Simulation summary

Ho3Pd2Ge3 (space group Cmcm) / r2SCAN meta-GGA (remark: 4f moments left out) / net spin moment 0.00 Bohr magnetons per atom
Ba2GaTaO6 (space group Fm-3m) / HSE06 hybrid DFT / net spin moment 0.00 Bohr magnetons per atom
HgAu2SiTe4 (space group P-4) / r²SCAN+rVV10 / net spin moment 0.00 Bohr magnetons per atom
KBaTa2Si6O18 (space group P312) / r2SCAN meta-GGA (remark: the magnetic order is undecided) / net spin moment 0.04 Bohr magnetons per atom